formula	space group	case	theory	result
trigonal Sn₂WMoS₈	P3m1	Sb-on-S substitution (site 5 of 8), 1 in every 32 substituted	r2SCAN+D3(BJ)	a 3.386 Å; mean distance between the dopant and its 3 nearest neighbours 2.766 Å; lattice volume change on a per-atom basis 0.490 %
rhombohedral Mg₂ZrNi₉	R3̄m	Ti-on-Zr substitution, 1 in every 4 substituted	DFT (PBEsol)	a 4.695 Å; c 23.37 Å; mean distance between the dopant and its 20 nearest neighbours 2.962 Å; lattice volume change on a per-atom basis -0.571 %
orthorhombic SrSnO₃	Pnma	S-on-O substitution (5-fold site), 1 in every 24 substituted	HSE06 hybrid DFT	a 5.809 Å; cell length b 8.081 Å; c 5.792 Å; mean distance between the dopant and its 2 nearest neighbours 2.346 Å; lattice volume change on a per-atom basis 3.060 %
Ga8PAs7	P2	-	r2SCAN meta-GGA	a 7.974 Å; cell length b 5.639 Å; c 8.915 Å
Ag3AuSe2	I4132	Sb substituting for Se, 1 in 8	r2SCAN meta-GGA	a 10.06 Å; mean distance between the dopant and its 7 nearest neighbours 2.815 Å; lattice volume change on a per-atom basis 0.974 %
monoclinic Ga₅P₄Sb	Cm	-	HSE06 hybrid DFT	a 13.11 Å; cell length b 3.956 Å; c 9.692 Å; mass per unit volume 4.510 g/cm^3; mean nearest-neighbor separation 2.389 Å; β (conventional cell) 119.5 °
Mg2Cd4Se5Te	P1	As substituting for Se (site 5 of 5), 1 in 20	r2SCAN meta-GGA	a 4.354 Å; cell length b 7.568 Å; c 11.50 Å; mean distance between the dopant and its 4 nearest neighbours 2.600 Å; lattice volume change on a per-atom basis 0.007 %
MoPt2Cu	Cmmm	-	r2SCAN meta-GGA	a 3.901 Å; cell length b 3.908 Å; c 7.494 Å; mass per unit volume 15.98 g/cm^3; mean nearest-neighbor separation 2.687 Å; average distance from Mo to its 12 nearest neighbors 2.748 Å
hexagonal AgCuO₂	P6₃/mmc	-	r2SCAN meta-GGA	a 2.961 Å; c 12.31 Å
tetragonal Ag₆TaNbTe₈	P4̄m2	Pb-on-Ag substitution (site 1 of 3), 1 in every 12 substituted	r2SCAN meta-GGA	a 9.033 Å; c 6.882 Å; mean distance between the dopant and its 4 nearest neighbours 3.034 Å; lattice volume change on a per-atom basis 5.651 %
trigonal SrIrRhO₆	P312	-	r2SCAN meta-GGA	a 5.237 Å; c 5.234 Å
IrNi2InB	P2/m	Ga substituting for B, 1 in 6	DFT (PBEsol)	a 3.988 Å; cell length b 3.974 Å; c 4.123 Å; mean distance between the dopant and its 6 nearest neighbours 2.396 Å; lattice volume change on a per-atom basis 3.744 %
rhombohedral YTl₂InBr₆	R3	Pb-on-In substitution, 1 in every 4 substituted	r2SCAN meta-GGA	a 8.234 Å; c 18.98 Å; mean distance between the dopant and its 6 nearest neighbours 3.372 Å; lattice volume change on a per-atom basis -3.680 %
trigonal Sc₆PtTe₂	P31m	-	r2SCAN meta-GGA	a 7.793 Å; c 3.802 Å
tetragonal MnFeAl	P4/nmm	-	DFT (PBEsol)	a 2.798 Å; c 8.730 Å; mass per unit volume 6.692 g/cm^3; mean nearest-neighbor separation 2.394 Å; separation of the closest pair of atoms 2.331 Å
orthorhombic BaMgLa₂O₅	Immm	Cs-on-Ba substitution, 1 in every 5 substituted	r2SCAN meta-GGA	a 3.917 Å; cell length b 6.093 Å; c 11.86 Å; mean distance between the dopant and its 10 nearest neighbours 3.141 Å; lattice volume change on a per-atom basis 0.970 %
stannite-type Cu₂ZnSiS₄	-	Te-on-S substitution, 1 in every 16 substituted	r2SCAN meta-GGA	a 5.272 Å; c 10.57 Å; mean distance between the dopant and its 4 nearest neighbours 2.523 Å; lattice volume change on a per-atom basis 2.656 %
YNi4Sb2	P42/mnm	-	r2SCAN meta-GGA	a 7.496 Å; c 4.009 Å; mass per unit volume 8.364 g/cm^3; mean nearest-neighbor separation 2.568 Å; separation of the closest pair of atoms 2.480 Å
ScAg2Zn	P4mm	-	r2SCAN meta-GGA	a 3.323 Å; c 6.427 Å; mass per unit volume 7.628 g/cm^3; mean nearest-neighbor separation 2.801 Å; separation of the closest pair of atoms 2.715 Å
trigonal Hf₃S₄Te₂	P3m1	Zr-on-Hf substitution (site 2 of 3), 1 in every 12 substituted	r2SCAN+D3(BJ)	a 3.734 Å; c 18.65 Å; mean distance between the dopant and its 6 nearest neighbours 2.587 Å; lattice volume change on a per-atom basis 0.081 %
polar orthorhombic ZrO₂	-	Cd-on-Zr substitution, Cd doping level: 25%	r2SCAN meta-GGA	a 5.241 Å; cell length b 5.196 Å; c 5.248 Å; mean distance between the dopant and its 7 nearest neighbours 2.328 Å; lattice volume change on a per-atom basis 4.498 %
monoclinic Pt₃Au	C2/m	-	DFT (PBEsol)	a 4.812 Å; cell length b 2.779 Å; c 9.405 Å
triclinic Cu₂HfSe₃	P1̄	I-on-Se substitution (next to 3 Cu and 3 Hf), 1 in every 12 substituted	r2SCAN meta-GGA	a 3.859 Å; cell length b 7.008 Å; c 9.854 Å; mean distance between the dopant and its 6 nearest neighbours 2.974 Å; lattice volume change on a per-atom basis 3.416 %
Ta2Ge	I4/mcm	Sn substituting for Ge, 12.5% Sn	r2SCAN meta-GGA	a 6.221 Å; c 5.293 Å; mean distance between the dopant and its 10 nearest neighbours 2.747 Å; lattice volume change on a per-atom basis 2.036 %